Simulation summary

- ethylene glycol adsorbed on bare Cu(111), molecularly adsorbed at 1.14 per nm²: r2SCAN+rVV10 shortest bond length between an O atom of the adsorbate and an Cu atom of the surface 2.14 Å, largest change in C-O bond length on adsorption 0.023 Å, largest change in O-H bond length on adsorption 0.011 Å
- Si(nPr)(OMe)3 adsorbed on bare Cu2O(111), molecularly adsorbed at 0.81 per nm²: r2SCAN+rVV10 shortest bond length between an O atom of the adsorbate and an Cu atom of the surface 1.90 Å, shortest bond length between an Si atom of the adsorbate and an O atom of the surface 1.71 Å, largest change in Si-O bond length on adsorption 0.270 Å, largest change in Si-C bond length on adsorption 0.023 Å, largest change in C-O bond length on adsorption 0.013 Å